formula & space group & method & remark & net magnetic moment [μB per atom] \\
\hline
K3Mn5Al2TiO16 & No. 2 & r2SCAN+rVV10 & the magnetic order is undecided & 0.30 \\
Y2ZrN2S2 & No. 14 & r2SCAN+rVV10 & - & 0.00 \\
In2GeSe5 & No. 36 & r2SCAN+rVV10 & - & 0.00 \\
Ir4O & No. 221 & r2SCAN meta-GGA & - & 0.50 \\
ScSb3Te6 & No. 164 & r2SCAN+rVV10 & - & 0.00 \\
Cs5Li3Al6TiF30 & Cm & r2SCAN meta-GGA & - & 0.00 \\
PbMnZrO5 & No. 129 & r2SCAN+U+rVV10 & - & 0.38 \\
Bi2PdHfSe6 & No. 11 & r2SCAN+rVV10 & - & 0.00 \\
ScIn5O4 & P-3 & r2SCAN meta-GGA & - & 0.00 \\
ZrNb3Mn4Si4 & No. 189 & DFT-LDA & the magnetic order is undecided & 0.00 \\
ScZr8Co9Ni3Sn9 & No. 157 & r2SCAN meta-GGA & - & 0.06 \\
Na2MgIn7 & No. 115 & r2SCAN meta-GGA & - & 0.00 \\
LaMnSnO5 & No. 157 & r2SCAN+U & - & 0.00 \\
Ag3AlGe2 & Cmmm & r2SCAN meta-GGA & - & 0.00 \\
FeCoAl2 & No. 10 & r2SCAN meta-GGA & - & 0.00 \\
AuAlSi2 & Imm2 & r2SCAN meta-GGA & - & 0.00 \\
Mn2Si3O8 & No. 17 & r2SCAN meta-GGA & - & 0.00 \\
BiAl(BO3)2 & C2 & r2SCAN meta-GGA & - & 0.00 \\
Bi2FeMoO7 & P41 & r2SCAN+rVV10 & the magnetic order is undecided & 0.36 \\
CuPt2ScO6 & No. 6 & r2SCAN meta-GGA & the magnetic order is undecided & 0.00 \\
CuRh2O3 & P3m1 & r2SCAN+U & - & 0.00 \\
Fr3(TeO3)I & No. 143 & r2SCANh & - & 0.00 \\
Mo2SiO6 & No. 12 & r2SCAN meta-GGA & - & 0.00 \\
ZrFeBi & No. 216 & DFT (PBEsol) & - & 0.33 \\
V4Zn2N & No. 227 & r2SCAN meta-GGA & the magnetic order is undecided & 0.09 \\
CaCo3Cu5 & No. 156 & r2SCAN meta-GGA & the magnetic order is undecided & 0.60 \\
magnesium sulfide (MgS) & No. 194 & r2SCAN+rVV10 & - & 0.00 \\
CoAl3 & C2/m & r2SCAN meta-GGA & - & 0.00 \\
Sn2WO7 & P21 & r2SCAN+rVV10 & - & 0.00 \\
NiAs-type cobalt(II) selenide & No. 194 & r2SCAN+rVV10 & - & 0.69 \\
Ca6AuO8 & No. 139 & r2SCAN meta-GGA & - & 0.00 \\
Be12Sb4O21 & No. 36 & r2SCAN meta-GGA & - & 0.00 \\